## HgCd3S3Se (R3m)
r²SCAN+D3(BJ) results
calculated min. direct gap: 0.671 eV

## Hg₇S₃SeTe₃ (R3m)
r²SCAN0+SOC results
remark: doubtful: the k-mesh, or the interpolation on it, may be too coarse
calculated min. direct gap: 0.402 eV